DFT results

When H_i–Sr_Hf in monoclinic HfO2 (charge 0, spin 1/2, about C1 symmetry, nucleus: Hf with 7 O at 2.03 to 2.28 Å, 3.91 Å from the atom with the most spin) is calculated with HSE06 (remark: this charge is never the stable one; the isotropic part lacks core polarization), the A_iso(¹⁷⁷Hf) is 8.33 MHz and the ¹⁷⁷Hf anisotropic hyperfine parameter b (A∥ = a + 2b) is 3.39 MHz.